First-principles data

h-BN, defect pair of antisite B on the N sublattice and a Be atom occupying a B lattice site, at the measured lattice, charge +3 | r2SCAN (remark: such values missed their lab check) | initial-state EB(defective) − EB(pristine) for N 1s, averaged over 2 atoms 1.6 Å from the defect center: 3.83 eV | defect-induced change in the 1s binding energy of one nitrogen atom 2.6 Å from the center of the defect (initial-state model, relative to the perfect crystal): 4.61 eV | initial-state N 1s core-level binding energy shift relative to the pristine crystal, averaged over 2 atoms at 2.7 Å from the defect center (lower value of 2 inequivalent site types at that distance): 2.85 eV | initial-state ΔEB(N 1s) w.r.t. perfect crystal (one atom at r = 2.7 Å from defect center, higher-valued of 2 site types at this r): 3.57 eV | initial-state EB(defective) − EB(pristine) for N 1s, averaged over 2 atoms 3.5 Å from the defect center: 2.27 eV